Computed values

Task: estimate the transition-state theory on optB88-vdW//r²SCAN+rVV10 result for AlCl3 adsorbed on methylated amorphous SiO2 (a model of SiOCH), with 2.8 Si-CH3 and 1.4 OH per nm² (1.45 nm² cell, gas at 10 Pa) (remark: not checked against measurements; one patch of a glass that a learned potential made; the slab may have a lower form).
Answer: log10 of the equilibrium fractional coverage by the intact molecule at 250 °C, ignoring reactions -0.4